crystal & symmetry & system & functional & remark & result \\
\hline
Zn2SiGeP4 & Pc & +2.4% biaxial strain in the (010) plane & PBEsol & - & strain energy Es 12.33 meV per atom; average of the two in-plane principal stresses (tension taken as positive) 4.190 GPa \\
NiK2O2 & I4/mmm, No. 139 & -3% biaxial (001) strain at constant perpendicular cell length & PET-OMat-S (machine-learned potential) & - & strain energy Es 7.488 meV per atom; average of the two in-plane principal stresses (tension taken as positive) -2.112 GPa \\
Ga2TeSe & - & nanosheet, both in-plane lattice constants changed by +2% & revPBE & - & strain energy Es 6.675 meV per atom; mean in-plane 2D stress (positive = tensile) 1.306 N/m \\
ε-FeSi & - & under biaxial strain of +1% in the (111) plane & r²SCAN+rVV10 & - & strain energy Es 3.472 meV per atom; average of the two in-plane principal stresses (tension taken as positive) 5.268 GPa \\
GaInAs2 & P3m1, No. 156 & +1.5% biaxial (11-20) strain at constant perpendicular cell length & PET-OMat-S+D3(BJ) (machine-learned potential) & - & strain energy Es 5.083 meV per atom; average of the two in-plane principal stresses (tension taken as positive) 1.980 GPa \\
SnPb4Se5 & I4/mmm, No. 139 & +2% biaxial (001) strain at constant perpendicular cell length & PBE & - & strain energy Es 8.700 meV per atom; average of the two in-plane principal stresses (tension taken as positive) 2.247 GPa \\
AlGa2N3 & P3m1, No. 156 & -1.5% biaxial (0001) strain at constant perpendicular cell length & MACE-MPA-0 (machine-learned potential) & - & strain energy Es 7.018 meV per atom; average of the two in-plane principal stresses (tension taken as positive) -6.839 GPa \\
MnTaB2 & Amm2, No. 38 & under biaxial strain of +0.75% in the (010) plane & MACE-MPA-0 (machine-learned potential) & doubtful: it relaxed to a cell whose proportions differ from the given one's by over 8% & strain energy Es 1.517 meV per atom; average of the two in-plane principal stresses (tension taken as positive) 3.293 GPa \\
Sn2VTaS6TeSe & P3m1, No. 156 & under biaxial strain of +2.4% in the (0001) plane & vdW-DF-cx & doubtful: it includes the strain energy of another functional's geometry & strain energy Es 23.71 meV per atom \\
GaSe & P6_3/mmc, No. 194 & under biaxial strain of +2% in the (11-20) plane & PET-OMAD-S (machine-learned potential) & - & strain energy Es 5.465 meV per atom; average of the two in-plane principal stresses (tension taken as positive) 2.155 GPa \\
In5Ga3Te8 & C2 & +1.5% shear strain between [100] and [010] & PBEsol & - & strain energy Es 0.371 meV per atom; shear stress component 0.269 GPa \\
SnNiSrH & P4/nmm, No. 129 & under biaxial strain of +1.2% in the (100) plane & PET-OMat-S (machine-learned potential) & - & strain energy Es 1.158 meV per atom; average of the two in-plane principal stresses (tension taken as positive) 0.688 GPa \\
PbZnO2 & P4mm & +2.4% uniaxial strain along [110], other dimensions held & rev-vdW-DF2 & - & strain energy Es 5.105 meV per atom; stress along the uniaxial loading direction (positive for tension) 4.407 GPa \\
SnSi7 & P2_1/m, No. 11 & -0.8% [001] uniaxial strain & MACE-MPA-0 (machine-learned potential) & - & strain energy Es 0.554 meV per atom; stress along the uniaxial loading direction (positive for tension) -1.003 GPa \\
PbCl2 & - & nanosheet, both in-plane lattice constants changed by +4.5% & PET-OMat-S (machine-learned potential) & - & strain energy Es 14.68 meV per atom; mean in-plane 2D stress (positive = tensile) 0.880 N/m \\
NiAs-type CrTe & - & -1% [11-20] uniaxial strain & MACE-MPA-0 (machine-learned potential) & - & strain energy Es 0.416 meV per atom; stress along the uniaxial loading direction (positive for tension) -0.568 GPa \\
Sr2HfTiO6 & Fm-3m & +1.6% biaxial strain in the (111) plane & MACE-MPA-0 (machine-learned potential) & - & strain energy Es 6.540 meV per atom; average of the two in-plane principal stresses (tension taken as positive) 4.904 GPa \\
Ru2SrBaO6 & Fm-3m, No. 225 & under biaxial strain of -1% in the (111) plane & SevenNet-0 (machine-learned potential) & - & strain energy Es 1.988 meV per atom; average of the two in-plane principal stresses (tension taken as positive) -2.466 GPa \\
SnGe2SiO8 & Cmmm, No. 65 & -0.5% [100] uniaxial strain & LDA & - & strain energy Es 0.333 meV per atom; stress along the uniaxial loading direction (positive for tension) -2.241 GPa \\
NiFe2 & P-3m1, No. 164 & under biaxial strain of -1.2% in the (0001) plane & EAM (force field) & - & strain energy Es 4.561 meV per atom; average of the two in-plane principal stresses (tension taken as positive) -5.693 GPa \\
Cd3F2Br2Cl2 & Fmmm & +0.5% uniaxial strain along [001] & LDA & - & strain energy Es 0.114 meV per atom; stress along the uniaxial loading direction (positive for tension) 0.256 GPa \\
VTiBe4 & F-43m, No. 216 & under biaxial strain of +2.4% in the (110) plane & PBEsol & doubtful & strain energy Es 10.38 meV per atom \\
AlInP2 & P-4m2, No. 115 & +0.8% [001] uniaxial strain & PBEsol & - & strain energy Es 0.300 meV per atom; stress along the uniaxial loading direction (positive for tension) 0.541 GPa \\
HfTi3O8 & C2/m & +2% biaxial strain in the (100) plane, other dimensions held & PET-MAD-S 1.6 (machine-learned potential) & - & strain energy Es 14.05 meV per atom; average of the two in-plane principal stresses (tension taken as positive) 9.954 GPa \\
Zn3Cd3Se2Te4 & P3m1, No. 156 & [1-100] axis strained by +3%, remaining dimensions unchanged & Stillinger-Weber (force field) & - & strain energy Es 6.747 meV per atom; stress along the uniaxial loading direction (positive for tension) 2.501 GPa \\
Pb2SSe & R-3m, No. 166 & +1.5% biaxial (0001) strain at constant perpendicular cell length & PBE & - & strain energy Es 4.215 meV per atom; average of the two in-plane principal stresses (tension taken as positive) 1.573 GPa \\
In7AlAs8 & Pmm2 & +3% biaxial strain in the (001) plane & PET-OMAD-S (machine-learned potential) & - & strain energy Es 10.51 meV per atom; average of the two in-plane principal stresses (tension taken as positive) 1.942 GPa \\
θ-CuAl2 & I4/mcm, No. 140 & under biaxial strain of +2% in the (001) plane & EAM (force field) & - & strain energy Es 7.530 meV per atom; average of the two in-plane principal stresses (tension taken as positive) 3.896 GPa \\
Sn8AuSb & C222, No. 21 & under biaxial strain of -2.4% in the (001) plane & r2SCAN & - & strain energy Es 4.710 meV per atom; average of the two in-plane principal stresses (tension taken as positive) -1.180 GPa \\
Nb4Zr2C3N3 & P3m1, No. 156 & under biaxial strain of -1.2% in the (10-10) plane & SevenNet-0 (machine-learned potential) & - & strain energy Es 4.155 meV per atom; average of the two in-plane principal stresses (tension taken as positive) -4.780 GPa \\
Na2PdC2 & P-3m1 & -2% biaxial strain in the (0001) plane & PBE & - & strain energy Es 4.172 meV per atom; average of the two in-plane principal stresses (tension taken as positive) -1.419 GPa \\
Ge2SSe & Pmn21 & +1.6% biaxial strain in the (010) plane & rev-vdW-DF2 & - & strain energy Es 3.016 meV per atom; average of the two in-plane principal stresses (tension taken as positive) 1.417 GPa \\